Simulation summary

[r2SCAN ΔSCF on r2SCAN+rVV10 geometries] hydroxylated monoclinic HfO2(-111), with 2.3 terminal OH and 2.3 bridging OH per nm², C atom (bonded to 3 H and C; one of 6 alike) of intact adsorbed Mo(NtBu)2(NMe2)2, coverage 0.57 per nm² (remark: not checked against measurements): core-level C 1s binding-energy shift (relative to C bonded to 3 H and C in gaseous Mo(NtBu)2(NMe2)2) = -0.09 eV, initial-state part of the C 1s shift (relative to C bonded to 3 H and C in gaseous Mo(NtBu)2(NMe2)2) = 0.69 eV, final-state (screening) part of the C 1s shift (relative to C bonded to 3 H and C in gaseous Mo(NtBu)2(NMe2)2) = -0.78 eV
[DD-PBE0 on r2SCAN geometries] an extra Ni atom in amorphous Zn2SiO4, charge 0, mean over cells' lowest sites (remark: not checked against measurements; a learned potential made the glass; charge or spin leaves the guest in some cells; an electronic state is unsure): solution energy (against a free Ni atom) = -1.81 eV
[LAK on r2SCAN geometries] amorphous gallium-zinc oxide (1:5 Ga:Zn), O atom (bonded to 4 Zn; 3.31 Å from the defect) at an O vacancy (charge +2; the missing O was bonded to 4 Zn; nearest metals Zn at 2.0 Å, Zn at 2.2 Å, Zn at 2.6 Å, Zn at 2.9 Å and Zn at 3.3 Å) (remark: such values missed their lab check; a learned potential made the glass): quadrupole coupling C_Q of ¹⁷O = 3.64 MHz
[LAK on r2SCAN geometries] amorphous In-Ga oxide (In:Ga = 1:2), O atom (bonded to 1 In and 2 Ga; 3.20 Å from the defect) at an O vacancy (charge 0; the missing O was bonded to 2 In and 1 Ga; nearest metals In at 1.8 Å, Ga at 1.8 Å, In at 2.5 Å, Ga at 3.6 Å and Ga at 3.6 Å) (remark: such values missed their lab check; a learned potential made the glass): quadrupole coupling C_Q of ¹⁷O = -3.93 MHz
[DD-r2SCAN] m-ZrO2, yttrium-carbon pair (YZr–CO), minimum-energy configuration at every charge state (remark: the supercell may bias an open shell's anisotropy; not checked against measurements): slope of the formation energy with tensile biaxial strain in the (001) plane (charge +2, Fermi level at the valence band top) = -154 meV/%, slope of the formation energy with tensile strain under uniaxial stress along [100] (charge +2, Fermi level at the valence band top) = -1 meV/%
[RPBE-D3(0) on r2SCAN+rVV10 geometries] one H atom on free-standing monolayer h-BN with a Stone-Wales defect, the relaxed defect's two sides differ, and one is called the upper (remark: r2SCAN+rVV10 missed the one such barrier measured; the atom heals the defect; partly strain, at r2SCAN+rVV10's lattice constant): energy relative to the free atom (at the transition state for passing through) = 0.40 eV, energy relative to ½ H2 (at the transition state for passing through) = 2.68 eV, energy relative to an adatom on the pristine sheet (at the transition state for passing through) = 0.45 eV
[detailed balance with unit sticking on optB88-vdW//rev-vdW-DF2] cyclo[C(CH2)CHCHCHCH]* on Hf/N-terminated HfN(100) (remark: the same calculation in rev-vdW-DF2 missed its lab check on binding energies): log10 of the desorption rate constant in s⁻¹ (200 °C) = -18.8, log10 of the desorption rate constant in s⁻¹ (300 °C) = -12.5, log10 of the desorption rate constant in s⁻¹ (400 °C) = -8.1
[binary-encounter-Bethe (BEB) theory on G0W0 levels//ωB97X-D3(BJ)] gaseous GeF2Br2, name: dibromodifluorogermane (remark: this method missed its lab check): peak total electron-impact ionization cross section = 12.3 Å²
[HSE06 on r2SCAN geometries] amorphous indium gallium zinc oxide with an atomic ratio of In:Ga:Zn = 3:1:1, In atom (bonded to 5 O at 2.08 to 2.21 Å), defect-free, melt-quenched sample 8 (remark: such values missed their lab check, which had only other elements; a learned potential made the glass): quadrupole coupling C_Q of ¹¹⁵In = 297 MHz
[HSE] a Si vacancy near the interface of nitrided SiO2 on Si0.75Ge0.25(110) strained to Si, 8.5 Å into the Si0.75Ge0.25 from interface 1, at a site bonded to 3 Ge + 1 Si (remark: one site in one model; this method missed its lab check): transition level above valence band of amorphous SiO2 (-1/-2) = 4.57 eV, transition level below conduction band of amorphous SiO2 (-1/-2) = 2.91 eV
[rev-vdW-DF2] the reaction Co(tmeda)Cl2* → CoCl2* + tmeda* on Si-terminated CoSi2(111) precovered with 8.1 H per nm², 1.49 nm² cell, tmeda: tetramethylethylenediamine (remark: this method missed its lab check on clean surfaces' barriers; the layer has a lower arrangement that the search missed): energy of the transition state relative to the gas-phase reactant = -1.78 eV
[r²SCAN] Rh_i in amorphous Ta2O5, charge state +3, averaged over the lowest-energy site in each cell (remark: a learned potential made the glass): Bader charge of Rh = 1.42 e, net spin moment = 0.0 μB